First-principles data

formula	space group	case	observed	theory	remark	result
gaseous Li(allyl)⁻	-	doublet, anion of: (allyl)lithium	-	ωB97X-D3(BJ)	more diffuse functions might bind the anion more	shortest center-to-ligand Li-C distance 2.094 angstrom; max. central atom-ligand distance d(Li-C) 2.168 angstrom
freestanding (100)-oriented monoclinic Hf0.5Zr0.5O2 (P21/c) thin film with a thickness of 2 cation layers	-	alternately stacked hafnium and zirconium planes, uncoated	-	r2SCAN+rVV10	not checked against measurements; the k-mesh can miss a band edge	average bulk-based EA of the two surfaces 3.30 eV
bare Mo(110)	-	reaction [C6H5N]H* + GaMe3 → [C6H5N]GaMe2* + CH4 (GaMe3 = trimethylgallium) at a full inhibitor layer of aniline (bound by aniline → C6H6N* + ½ H2; 2.6 per nm²), 1.54 nm² cell	-	r2SCAN+rVV10	-	Bader net atomic charge of the reacting N at the saddle point -1.31 e; Bader net atomic charge of the reacting H at the saddle point 0.33 e; Bader net atomic charge of the reacting Ga at the saddle point 1.40 e; Bader net atomic charge of the reacting C at the saddle point -0.40 e
single Ni adatom on 1.5% biaxially tensile-strained Cu(111)	-	-	-	r2SCAN+rVV10	not checked against measurements	minimum activation energy for surface diffusion by hopping 0.057 eV
rutile TiO2 with 1 In for Ti and 1 interstitial Li in 8 formula units	-	lowest arrangement found, stress-free, space group P1, the ideal rutile cell's axes a ≤ b, single domain at 0 K and fixed strain	-	DFT (LDA)	the same calculation in r2SCAN+rVV10 missed its lab check; functionals disagree on how polar it is; seems to include a switch that may be irreversible; the cell is polar, so this may be a frozen ferroelectric's response; undoped rutile TiO2 comes out much too soft	dielectric constant along c between fields of ±1 MV/cm 127; field-induced polarization at 1 MV/cm along c (stiffer field polarity) 8.98 μC/cm²; charged energy density at 1 MV/cm along c, in the less polarisable sense 4.29 J/cm³; field-induced polarisation along c at 1 MV/cm, softer sense 13.37 μC/cm²; volumetric energy density stored on charging to 1 MV/cm along c with the softer bias polarity 4.37 J/cm³
bare a-InGaZnO4	-	surface Zn atom (bonded to 3 O, and to C and Zn of the adsorbate; 1.5 Å below the adsorbate-free surface's top heavy atom) beside intact adsorbed ZnMe2, adsorbed at an areal density of 0.86/nm²	-	r2SCAN ΔSCF on r2SCAN+rVV10 geometries	its lab check passed, but had no case like this; one small patch, and a learned potential made the glass; at best metastable, as a reacted form is lower	XPS chemical shift of Zn 2p3/2 from the substrate component 0.33 eV; Zn 2p3/2 initial-state shift vs. the substrate line 0.41 eV; Zn 2p3/2 XPS shift due to final-state effects, measured from the substrate's own peak -0.08 eV
WC-type ruthenium carbide	-	-	-	optB88-vdW//rev-vdW-DF2	not checked against measurements; has imaginary modes	harmonic formation enthalpy at 298 K 0.583 eV/atom
reaction of SiCl(CH3)3 with HCOOH to form Si(CH3)3(OCHO) and HCl in the gas phase	-	-	-	PBE0-D3(BJ)//ωB97X-D3(BJ)	-	enthalpy change from reactants to products at 298 K 11.6 kJ/mol
diamond cubic Si	Fd-3m	Ga on Si's site next to Sb on Si's site, charge 0, atom: Si with 3 Si at 2.34 to 2.35 Å and 1 Ga at 2.36 Å, 2.4 Å from the defect	-	PBEsol ΔSCF on r2SCAN geometries	such values missed their lab check; one k-point can split like atoms by about 0.3 eV; the frozen core may make Si's shifts 10 to 20% too large	change in silicon 2p binding energy from its perfect-crystal value -0.35 eV
O interstitial in an Pt(111)-electroded amorphous ZrO2 stack	-	1.1 angstrom from the electrode's outer atomic plane at interface no. 1, 9.9×10¹³ per square centimetre	-	LAK	one site in one model; run without spin	defect-induced gain in Bader electrons of the electrode -1.02; atoms-in-molecules (AIM) net charge on the oxygen atom -1.05 e
isolated Ru atom on a suspended pristine 1H-WS2 monolayer	-	relaxed adsorbed position, 81 atoms per periodic cell of the sheet	-	r2SCAN+rVV10	-	HOMO level, with the atom-side vacuum level as zero -5.02 eV; absolute LUMO level on the vacuum scale, atom side -4.24 eV
Y-substituted polar orthorhombic ZrO2 with Y on 6.25% of cation sites and 1.56% of the O sites vacant to compensate it	-	coherent with the (111) plane of the polar phase at -2% biaxial strain, in its own most stable orientation, one SQS supercell (Zr30Y2O63)	-	r2SCAN+rVV10	not checked against measurements	smallest pseudocubic lattice constant 5.053 angstrom; length of the middle pseudocubic axis 5.082 angstrom; longest pseudocubic lattice constant 5.231 angstrom
surface reaction C2(ad) → 2 C(ad) on the (Al,Rh)-terminated RhAl(110) slab	-	-	-	harmonic transition-state theory on r2SCAN+rVV10//rev-vdW-DF2	the same calculation in rev-vdW-DF2 missed its lab check on barriers; only an estimate, as no saddle converged	log10 of the forward rate coefficient in s⁻¹ at 200 °C -18.7; log10 of the forward rate coefficient in s⁻¹ at 300 °C -13.2; log10 of the forward rate coefficient in s⁻¹ at 400 °C -9.2; log10(k_rev/s⁻¹) at 300 °C, per site at unit coverages 4.6
hydroxylated rutile-phase SnO2(110) bearing 4.7 terminal and 4.7 bridging OH groups per nm²	-	reaction O-H* + O-InMe2* → (O)2InMe* + CH4 (later ligand exchange; following O-H* + InMe3 → O-InMe2* + CH4; the grafted In is bonded to one O and one OH of the surface), 1.29 nm² supercell	-	transition-state theory on HSE06-D3(BJ)//r2SCAN+rVV10	r2SCAN+rVV10 missed its lab check on barriers; sensitive to the slab's thickness	log k (base 10, s⁻¹), 100 °C -2.1; log k (base 10, s⁻¹), 200 °C 1.2; log k (base 10, s⁻¹), 300 °C 3.3; log k (base 10, s⁻¹), 400 °C 4.8
CH3CHC(O)CHCCHC on Ru(0001)	-	-	-	RPBE//rev-vdW-DF2	the same calculation in rev-vdW-DF2 missed its lab check	formation energy referenced to gas-phase CH4, H2O and H2 8.84 eV
amorphous oxide of Ga and Zn in the atomic ratio 2:1	-	Ga atom (with a share of the trapped electrons; neighbours O at 1.86, 1.91, 2.05 and 2.08 Å; nearest metal Zn at 2.35 Å; 1.82 Å from the defect) at an O vacancy (charge 0; the missing O was bonded to 1 Ga and 2 Zn; nearest metals Zn at 1.3 Å, Ga at 1.8 Å, Zn at 2.8 Å, Ga at 3.0 Å and Zn at 3.1 Å)	-	DFT-r2SCAN	a learned potential made the glass; includes a lasting rearrangement of the glass	s-electron gain inside the atomic sphere vs. the same atom with no defect 0.08
methylated amorphous SiO2 (a model of SiOCH), with 2.8 Si-CH3 and 1.4 OH per nm²	-	reaction Hthd → thd* + H* (by O-H scission, opening one of the surface's Si-O bonds; Hthd = 2,2,6,6-tetramethyl-3,5-heptanedione (enol)), 1.45 nm² cell, gas at 10 Pa	-	transition-state theory on rev-vdW-DF2//r2SCAN+rVV10	this method missed its lab check on sticking probabilities; one patch of a glass that a learned potential made; the product can fall back, so it assumes a further step that takes 1 s; the slab may have a lower form; with estimated vibrations	log10 of the site-normalised net rate (s⁻¹) at 150 °C, parallel reactions not considered -20.6; log10 of the site-normalised net rate (s⁻¹) at 250 °C, parallel reactions not considered -19.7; log10 of the site-normalised net rate (s⁻¹) at 350 °C, parallel reactions not considered -19.2; log10 of the site-normalised net rate (s⁻¹) at 450 °C, parallel reactions not considered -18.7
zincite (zinc oxide)	-	N_i, spin magnetic moments of 0 and 1 μB in charge states +3 and +2, respectively	-	HISS	the same atoms are lower as another defect; one charge is never the lowest (negative U); such values missed their lab check	0 K emission peak width (FWHM) for capture of a CBM electron by the +3 charge state 0.51 eV
amorphous WO3 slab with a surface OH density of 4.1 per nm², modeling the native oxide on tungsten	-	reaction C3H9OSi* + H* → C3H10OSi at a full inhibitor layer of (dimethylamino)trimethylsilane (bound by SiMe3(NMe2) + H* → SiC3H9* + C2H7N; 2.7 per nm²), surface cell area 1.46 nm²	-	transition-state theory on ωB97M-V//r2SCAN+rVV10	r2SCAN+rVV10 missed its lab check on layers' densities and losses; no saddle was found; one patch of a glass that a learned potential made; the loss may only thin the layer	log10 of the site-normalised net rate (s⁻¹) at 150 °C, parallel reactions not considered -14.1; log10 of the site-normalised net rate (s⁻¹) at 250 °C, parallel reactions not considered -7.7; log10 of the site-normalised net rate (s⁻¹) at 350 °C, parallel reactions not considered -3.4; log10 of the site-normalised net rate (s⁻¹) at 450 °C, parallel reactions not considered -0.3
4-layer WSe2 slab in the AbA CaC AbA BaB configuration	-	sites labeled bottom to top, uppercase for anions and lowercase for cations	-	DFT (LDA)	not checked against measurements	lattice parameter fixed to that of the isolated monolayer 3.252 angstrom; change in electrostatic potential from the bottom vacuum to the top vacuum 0.9 mV; OOP 2D polarization (positive when pointing up) 0.008 pC/m
amorphous oxide of In and Zn in the atomic ratio 1:3	-	O atom (bonded to 1 In and 3 Zn; 2.95 Å from the defect) at an O vacancy holding one H (charge +1; as H on metal; the missing O was bonded to 1 In and 3 Zn; nearest metals In at 1.9 Å, Zn at 2.0 Å, Zn at 2.0 Å, Zn at 2.3 Å and Zn at 3.4 Å)	-	DFT-r2SCAN	not checked against measurements; a learned potential made the glass; includes a lasting rearrangement of the glass; without the cell's charged background, about 0.2 eV higher per unit of positive charge; with the core hole its sign may differ	O 1s BE shift (initial state only) vs. mean O BE of the defect-free film 0.15 eV; O 1s binding energy shift without final-state effects, relative to the same atom in the absence of the defect 0.03 eV
fluorinated (111)-oriented slab of bixbyite In2O3 with 3.4 × 10¹⁴ fluorine atoms per cm²	-	reaction In(NMe2)2* + F* + HNMe2(g) → In(NMe2)3* + HF(g) at a top In atom (originally bonded to 3 O and 3 F), 1.78 nm² supercell	-	ωB97M-V//r2SCAN+rVV10	not checked against measurements; a state may be metastable	reaction energy of the ligand's uptake 1.40 eV
a-Si3N4 with 4.3 NH2/nm² and 4.3 NH/nm²	-	tetraisopropoxohafnium adsorbed, surface cell area 2.33 nm²	-	transition-state theory on r2SCAN+rVV10	not checked against measurements; one patch of a glass that a learned potential made; the slab has a lower form	Arrhenius Ea for molecular desorption at 250 °C 1.98 eV; log10(A_des / s⁻¹) for molecular desorption at 250 °C 23.4; log10 of the rate coefficient for molecular desorption in s⁻¹ at 150 °C -0.1; log10 of the rate coefficient for molecular desorption in s⁻¹ at 250 °C 4.4; log10 of the rate coefficient for molecular desorption in s⁻¹ at 350 °C 7.4; log10 of the rate coefficient for molecular desorption in s⁻¹ at 450 °C 9.6
WC	P-6m2	Mn migration by the vacancy mechanism, on W's site, paired with a vacancy of W	-	RPBE on r2SCAN geometries	-	local magnetic moment on Mn in the transition state 1.23 μB
c-boron nitride	-	v_B, charge -2, spin 1/2, about C3v symmetry, nucleus: B with 4 N at 1.48 to 1.61 Å, 4.02 Å from the atom with the most spin, mean of 3 alike	-	PBEsol on HSE06 geometries	not a gapped ground state in this method	isotropic ¹¹B hyperfine coupling constant -1.14 MHz; dipolar hyperfine coupling T of ¹¹B (A∥ = a_iso + 2T) 0.88 MHz; nuclear quadrupole coupling constant of ¹¹B -1.17 MHz; N↑ − N↓ in the atom's Voronoi cell 0.003 electrons
antipolar orthorhombic (Pbca) HfO2 with Ba on 3.12% of the cation sites and compensating vacancies on 1.56% of the O sites	-	clamped to the polar phase's (001) plane at 0% biaxial strain, in its own lowest orientation, one quasi-random Hf31BaO63 cell	-	DFT (LDA)	not checked against measurements	smallest pseudocubic lattice constant 4.979 angstrom; length of the middle pseudocubic axis 5.020 angstrom; longest pseudocubic lattice constant 5.202 angstrom
monoclinic HfO2(-111) hydroxylated to 2.3 bridged and 2.3 terminal OH groups/nm²	-	F atom (bonded to N; one of 3 alike) of intact adsorbed NF3, adsorbed at an areal density of 0.76/nm²	-	HSE06 ΔSCF on r2SCAN+rVV10 geometries	not checked against measurements; at best metastable, as a reacted form is lower; less sure, as electrons probably drifted into a level that the hole pulls down	F 1s CLS vs. N-bonded F in gas-phase NF3 -1.06 eV
Al7BN8	Cm	W_Al, ordered alloy, Wyckoff position 4b, coordinated by 4 N at an average distance of 1.90 Å	-	DD-RSH-CAM	-	q_max (stable charge states) 3 e
rhombohedral lithium niobate	R3c	W_Li, Δμi = 0 for all elements, relative to the elemental phases	-	rev-vdW-DF2 with HSE06 band edges	an unsure finite-size correction; not checked against measurements	formation energy with the Fermi level at midgap -1.46 eV; stable charge state q at midgap EF 5 e
hexagonal close-packed thallium	-	-	a = 3.456, c = 5.524 Å (α, hcp)	DFT-r2SCAN	-	lattice parameter along the a axis 3.543 angstrom; unit-cell parameter c 5.545 angstrom
gaseous RuOI	-	name: iodooxoruthenium	-	ωB97M-V//ωB97X-D3(BJ)	-	weight of Ru-centered 4d orbitals in the relaxed anion's excess-electron orbital 39 %; weight of Ru-centered 5s orbitals in the relaxed anion's excess-electron orbital 35 %; weight of O-centered 2p orbitals in the relaxed anion's excess-electron orbital 22 %; r_rms (added-electron orbital, anion at its optimized geometry) 1.6 angstrom
gas-phase dissociative electron attachment e⁻ + YH(OMe)2 → Y(OMe)2 + H⁻	-	-	-	PBE0-D3(BJ)//ωB97X-D3(BJ)	not checked against measurements	thermochemical threshold at 0 K 2.17 eV